Simulation summary

- α-cristobalite SiO<sub>2</sub>(101) surface with a single-silanol density of 4.9 nm⁻², reaction O-H* + Fe(acac)3 → O-Fe(acac)2* + Hacac (first ligand exchange), slab model with a 1.63 nm² lateral cell: RPBE//r2SCAN+rVV10 (remark: not checked against measurements) energy of adsorption before reaction, with negative values for bound states 0.19 eV, reaction energy from separated reactants to separated products 0.05 eV, energy of the separated products relative to the separated reactants, at the best site found 0.29 eV, energy of reaction from isolated reactants to adsorbed products, before any product desorbs 0.74 eV, energy of desorption of the gaseous product -0.69 eV
- Si(110):F (1 F per top Si), etch step F2(g) → F (on the site's own Si and its neighbour Si) + F (on the site's own Si), with the surface's Si-Si (the named bond) parted (the first reaction of F2 near the Si-Si chain bond of (*Si)(*SiF)SiF2; once the site has reacted with 1 F2), simulation box with 1.25 nm² in-plane area: rev-vdW-DF2//r2SCAN+rVV10 (remark: not checked against measurements) energy change on adsorption of the intact reactant (negative if bound) -0.12 eV, E(product) − E(separated reactants) -6.69 eV